{"formula": "orthorhombic barium silicide", "case": "As substitutional on Si (site 1 of 3), 1 in every 16 substituted", "xc": "DFT-PBE", "theoretical largest gap near E_F [eV]": 0.622, "theoretical HOMO-LUMO energy gap ΔE_HL [eV]": 0.000, "lab value": "undoped BaSi2 (Pnma): band gap 1.3 eV"}
{"formula": "Pu2C3-type dilanthanum tricarbide", "xc": "r2SCAN+D3(BJ)", "mean density of states in a window of roughly ±0.4 eV centred on E_F [states/eV per atom]": 0.610}
{"formula": "rhombohedral MgCdZn3Se5(11-20) slab", "sg": "R3m", "case": "film thickness 4.1 Å", "xc": "PBE+D3", "ionization potential (IP) [eV]": 5.94}
{"formula": "tetragonal nickel monoselenide (NiSe)", "sg": "P4/nmm", "case": "2D slab, 2 monolayers", "xc": "DFT (LDA)", "mean density of states in a window of roughly ±0.2 eV centred on E_F [states/eV per atom]": 1.241}
{"formula": "antifluorite dimagnesium germanide(311) slab", "sg": "Fm-3m", "case": "film thickness 17.3 Å", "xc": "PBEsol+D3(BJ)", "work function [eV]": 3.89}
{"formula": "orthorhombic NbMo2(100) slab", "sg": "Fmmm", "case": "film thickness 8.0 Å", "xc": "PET-MAD-S 1.6 (machine-learned potential)", "surface energy [J m⁻²]": 3.12}
{"formula": "tetragonal BiSi2NbO8", "sg": "I-4m2", "xc": "DFT-PBE", "hole eff. mass (directional harmonic avg.) [m0]": 0.557}
{"formula": "rhombohedral TaNbC2", "sg": "R-3m", "case": "neutral vacant Ta site, 28-site supercell, all Δμ = 0 relative to the elemental phases", "xc": "DFT-PBE", "remark": "doubtful: it includes the strain energy of another functional's geometry", "formation enthalpy [eV]": 3.89}
{"formula": "monoclinic InSb3S6", "sg": "Cm", "xc": "PBE+D3(BJ)", "unit-cell edge length a [Å]": 6.699, "lattice parameter b [Å]": 3.868, "c-axis lattice parameter [Å]": 18.07}
{"formula": "monoclinic Sn3SiS8", "sg": "C2", "xc": "r2SCAN+rVV10", "theoretical electronic band gap [eV]": 1.98}
{"formula": "HfTi2C3", "sg": "Immm", "xc": "SevenNet-0 (machine-learned potential)", "incompressibility [GPa]": 246}
{"formula": "Pb5SSe4", "sg": "Immm", "case": "(100) surface, 8.7 Å film", "xc": "rSCAN", "ionization potential (IP) [eV]": 5.01}
{"formula": "orthorhombic ZrTiSi2", "sg": "Pmc2_1", "xc": "PET-MAD-S 1.6 (machine-learned potential)", "remark": "without LO-TO splitting", "highest Γ-point phonon frequency [cm⁻¹]": 426}
{"formula": "hexagonal WMo3Te8", "sg": "P-6m2", "case": "neutral W-on-Te antisite (site 3 of 4), 36 atoms per supercell", "xc": "DFT-PBE", "theoretical HOMO-LUMO energy gap ΔE_HL [eV]": 0.000}
{"formula": "rhombohedral GeSb2Se4", "sg": "R3m", "case": "2D slab, 1 layer thick", "xc": "rev-vdW-DF2", "remark": "doubtful", "conduction band minimum below the vacuum level [eV]": 4.97}
{"formula": "MoN2", "sg": "P63/mmc", "case": "V substituting for Mo, 1 in 8", "xc": "DFT-PBEsol", "unit-cell edge length a [Å]": 2.878, "c-axis lattice parameter [Å]": 7.686, "average distance from the dopant site to its 6 nearest neighbors [Å]": 2.034, "volume change per atom [%]": -1.344}
{"formula": "hexagonal Li2ZnVO4", "sg": "P-6m2", "case": "neutral vacant vanadium site, 32 atoms per supercell", "xc": "LDA+U", "remark": "doubtful", "mean density of states in a window of roughly ±0.4 eV centred on E_F [states/eV per atom]": 0.325}
{"formula": "YPtBi", "sg": "F-43m", "case": "(110) surface, 9.5 Å film", "xc": "DFT-PBE", "surface energy [J m⁻²]": 0.98}
{"formula": "Sn2AsI", "sg": "R-3m", "case": "(11-20) surface, 4.2 Å film", "xc": "RPBE", "theoretical min. direct gap [eV]": 1.157}
{"formula": "tetragonal CaMnSi(100) slab", "sg": "P4/nmm", "case": "film thickness 9.8 Å", "xc": "DFT-PBE", "magnetization M [μ_B/atom]": 0.75}
{"formula": "hexagonal TaWS4", "sg": "P-6m2", "case": "Fe substitutional on W, 1 in every 4 substituted", "xc": "PET-OMat-S (machine-learned potential)", "remark": "doubtful: it includes the strain energy of another functional's geometry", "substitution energy E_sub [eV]": 2.45}
{"formula": "monoclinic SnGe2SiO8", "sg": "P2", "xc": "SevenNet-l3i5 (machine-learned potential)", "shear modulus (VRH average) [GPa]": 112.1, "VRH-averaged elastic modulus E [GPa]": 286.9, "Poisson's ratio (Voigt–Reuss–Hill average)": 0.279, "longitudinal wave velocity of the polycrystalline aggregate [km s⁻¹]": 7.840, "polycrystalline shear wave velocity [km s⁻¹]": 4.340, "Θ_D (elastic) [K]": 673.5}
{"formula": "tantalum monoarsenide (TaAs)", "case": "slab model of the (100) surface, roughly 9 Å in thickness, outermost As sites occupied by P", "xc": "RPBE", "theoretical electronic band gap [eV]": 0.00}
{"formula": "Sr5Al9", "sg": "R-3m", "case": "neutral Al vacancy (11-fold site), 28-atom cell", "xc": "DFT-PBE", "average outward displacement of the defect's nearest neighbors [Å]": 0.013, "greatest distance moved by any host atom [Å]": 0.199}